{"formula": "amorphous oxide of In and Ga in the atomic ratio 1:5", "case": "Ga atom (bonded to 5 O; 2.61 Å from the defect) at an O vacancy holding two H (charge +2; as one H on metal and a hydroxyl; the missing O was bonded to 3 Ga; nearest metals Ga at 2.0 Å, Ga at 2.2 Å, Ga at 2.6 Å, Ga at 3.2 Å and Ga at 3.4 Å)", "xc": "r2SCAN", "remark": "such values missed their lab check; a learned potential made the glass", "⁷¹Ga QCC (C_Q) [MHz]": 20.8, "asymmetry η_Q of the quadrupole coupling tensor": 0.64}
{"formula": "amorphous Ga₂O₃ (a-Ga₂O₃)", "case": "Ga atom (bonded to 4 O; 2.88 Å from the defect) at interstitial H (charge -1; as H on metal; nearest metals Ga at 1.6 Å, Ga at 1.9 Å, Ga at 2.8 Å, Ga at 2.9 Å and Ga at 2.9 Å)", "xc": "r2SCAN", "remark": "such values missed their lab check; a learned potential made the glass; usually not the lowest form at this charge", "⁷¹Ga QCC (C_Q) [MHz]": 13.6, "asymmetry η_Q of the quadrupole coupling tensor": 0.14}
{"formula": "amorphous oxide of In and Ga in the atomic ratio 1:1", "case": "Ga atom (bonded to 5 O at 1.88 to 2.09 Å) (the higher in coupling of 2 such), sample 1, generated by quenching, no defect introduced", "xc": "HSE06 on r²SCAN geometries", "remark": "such values missed their lab check; a learned potential made the glass", "⁷¹Ga QCC (C_Q) [MHz]": -8.2}
{"formula": "amorphous InGaZnO₄ (a-InGaZnO₄)", "case": "Ga atom (bonded to 5 O; 3.62 Å from the defect) at an O vacancy (charge +2; the missing O was bonded to 2 In, 1 Ga and 1 Zn; nearest metals In at 2.3 Å, Zn at 2.4 Å, In at 2.5 Å, Ga at 2.8 Å and Zn at 3.3 Å)", "xc": "r2SCAN", "remark": "such values missed their lab check; a learned potential made the glass", "⁷¹Ga QCC (C_Q) [MHz]": -18.8, "asymmetry η_Q of the quadrupole coupling tensor": 0.46}
{"formula": "amorphous 2:1:1 indium-gallium-zinc oxide", "case": "Ga atom (bonded to 4 O at 1.82 to 1.86 Å), sample 5, generated by quenching, no defect introduced", "xc": "r²SCAN with semicore states", "remark": "such values missed their lab check; a learned potential made the glass", "⁷¹Ga QCC (C_Q) [MHz]": 20.4}
{"formula": "amorphous In-Ga-Zn oxide (In:Ga:Zn = 1:1:2)", "case": "Ga atom (bonded to 4 O; 2.52 Å from the defect) at interstitial H (charge +1; as a hydroxyl; nearest metals Zn at 2.3 Å, Zn at 2.5 Å, Ga at 2.5 Å, In at 2.9 Å and Ga at 3.0 Å)", "xc": "HSE06 on r²SCAN geometries", "remark": "such values missed their lab check; a learned potential made the glass", "⁷¹Ga QCC (C_Q) [MHz]": -19.2}
{"formula": "amorphous oxide of In and Ga in the atomic ratio 1:2", "case": "Ga atom (bonded to 6 O at 1.88 to 2.32 Å), sample 2, generated by quenching, no defect introduced", "xc": "HSE06 on r²SCAN geometries", "remark": "such values missed their lab check; a learned potential made the glass", "⁷¹Ga QCC (C_Q) [MHz]": 26.8}
{"formula": "amorphous In-Ga-Zn oxide (In:Ga:Zn = 2:1:2)", "case": "Ga atom (bonded to 5 O; 3.55 Å from the defect) at interstitial H (charge -1; as H on metal; nearest metals In at 1.8 Å, In at 2.0 Å, In at 3.0 Å, Ga at 3.0 Å and Zn at 3.2 Å)", "xc": "r2SCAN", "remark": "such values missed their lab check; a learned potential made the glass; usually not the lowest form at this charge", "⁷¹Ga QCC (C_Q) [MHz]": 12.1, "asymmetry η_Q of the quadrupole coupling tensor": 0.33}
{"formula": "amorphous 1:3:2 indium-gallium-zinc oxide", "case": "Ga atom (bonded to 4 O; 3.88 Å from the defect) at interstitial H (charge -1; as a hydroxyl; nearest metals Zn at 2.2 Å, Ga at 2.5 Å, Ga at 2.7 Å, In at 2.8 Å and Ga at 3.0 Å)", "xc": "LAK on r²SCAN geometries", "remark": "such values missed their lab check; a learned potential made the glass; it may ionize in a larger cell; metals trap two of the electrons, and in HSE06 such forms are almost never as stable as charge +1; includes a lasting rearrangement of the glass", "⁷¹Ga QCC (C_Q) [MHz]": -15.0}
{"formula": "amorphous oxide of Ga and Zn in the atomic ratio 1:1", "case": "Ga atom (bonded to 5 O; 3.48 Å from the defect) at an O vacancy (charge 0; the missing O was bonded to 3 Ga; nearest metals Ga at 1.5 Å, Ga at 1.7 Å, Ga at 2.7 Å, Zn at 3.1 Å and Zn at 3.2 Å)", "xc": "HSE06 on r²SCAN geometries", "remark": "such values missed their lab check; a learned potential made the glass", "⁷¹Ga QCC (C_Q) [MHz]": 17.1}
{"formula": "amorphous 1:3:6 indium-gallium-zinc oxide", "case": "Ga atom (neighbours O at 1.79, 1.89 and 1.90 Å; H at 1.62 Å; nearest metal Zn at 3.10 Å; 1.62 Å from the defect) at an O vacancy holding two H (charge 0; as two H on metals; the missing O was bonded to 1 Ga and 3 Zn; nearest metals Ga at 1.9 Å, Zn at 2.0 Å, Zn at 2.0 Å, Zn at 2.3 Å and Ga at 3.4 Å)", "xc": "LAK on r²SCAN geometries", "remark": "such values missed their lab check; a learned potential made the glass; the sign means little, as η is near 1", "⁷¹Ga QCC (C_Q) [MHz]": -14.5, "asymmetry η_Q of the quadrupole coupling tensor": 0.94}
{"formula": "amorphous 1:4:1 indium-gallium-zinc oxide", "case": "Ga atom (with a share of the trapped electrons; neighbours O at 1.85, 1.88 and 2.08 Å; nearest metal In at 2.65 Å; 3.49 Å from the defect) at interstitial H (charge -1; as a hydroxyl; nearest metals Ga at 2.4 Å, In at 2.4 Å, Ga at 2.6 Å, Ga at 2.7 Å and Ga at 3.3 Å)", "xc": "r2SCAN", "remark": "such values missed their lab check; a learned potential made the glass; metals trap two of the electrons, and in HSE06 such forms are almost never as stable as charge +1; includes a lasting rearrangement of the glass", "⁷¹Ga QCC (C_Q) [MHz]": -30.9, "asymmetry η_Q of the quadrupole coupling tensor": 0.82}